First-principles data

Crystal	Symmetry	Theory	Spectral extent of optical hyperbolicity [eV]	Average imaginary part of the interband relative permittivity (800–2500 nm)
In$_{3}$CuNi$_{2}$Mg$_{3}$	P$\bar{6}$2m	r²SCAN	0.00	51
SbTe5	P2/m	r2SCAN+rVV10	0.35	66
C14 Os$_{2}$Pu	-	r²SCAN	0.00	62
Mg$_{11}$Sr	I4$_{1}$/amd	r²SCAN	0.00	85
GaCu$_{3}$Ca$_{3}$	C2/m	r²SCAN	0.00	38
Y$_{5}$SiSe$_{4}$	I4/m	r²SCAN	0.00	4.6
Nb$_{2}$Ta$_{2}$Ti$_{3}$	C2/m	r²SCAN	0.00	46
Au$_{3}$AgLa$_{4}$	Pm	r²SCAN	0.00	43
Sr2Ag4Zn3Sn	P-4m2	r²SCAN	0.00	45
Zn$_{3}$Cu$_{4}$MgSr$_{2}$	P$\bar{4}$m2	r²SCAN	0.00	41
SnIn$_{6}$Ba$_{2}$	P$\bar{3}$m1	r²SCAN	0.00	52
La2Rh3PtSi4	P-4m2	r²SCAN	0.00	38
Sc6Pd5Bi	Immm	r²SCAN	0.00	25
Ag$_{6}$YLa$_{5}$	Cmmm	r²SCAN	0.00	26
BiGaPt$_{5}$	P4/mmm	r²SCAN	0.00	61
Zn$_{5}$PdIr$_{2}$Mg$_{2}$	P4/mbm	r²SCAN	0.00	42
Sn$_{2}$MgY	P4/mmm	r²SCAN	0.00	38
ZnMgCa$_{4}$	P4/mmm	r²SCAN	0.00	23
Pd$_{2}$Hf$_{2}$Sc	P4/mbm	r²SCAN	0.00	47
SnZn$_{2}$Pd$_{4}$Mg	P4/mmm	r²SCAN	0.00	21
LaY2Au3	P4/mmm	r²SCAN	0.00	33
Zn$_{5}$Ag$_{7}$Sc	Imm2	r²SCAN	0.00	57
PdPt$_{2}$Ge	Fmmm	r²SCAN	0.00	40
ScLa$_{3}$Sr$_{3}$Te$_{8}$	R$\bar{3}$m	r2SCAN+rVV10	0.00	1.3